Computed values

Crystal; Symmetry; Method; Hole mass (at 15° from the normal to the ab plane) [m_e]; Hole mass (along b) [m_e]; Hole mass (at 15° from a) [m_e]
monoclinic SrCa2SnS4; P2/m, monoclinic; r²SCAN+rVV10; 0.42; 0.87; 2.8